| Formula | Symmetry | Method | Calculated direct gap Eg,dir [eV] |
|---|---|---|---|
| Ba2SrO3 | P-3m1 | GW (G₀W₀@PBE) | 3.733 |